Simulation summary

Calculations on MoCl4* → MoCl3* + Cl* on Mo(110) already carrying 14.3 × 10¹⁴ Al adatoms/cm² (1.12 nm² cell) with rev-vdW-DF2 (remark: further bonds break past the saddle) yield a Mo-Cl distance in the transition state (breaking bond) of 3.57 Å, a magnitude of the transition state's imaginary frequency (rigid slab) of 56 cm-1, a net Bader charge on the adsorbate in the transition state of -3.40 e and a zero-point correction to the forward barrier of -0.02 eV.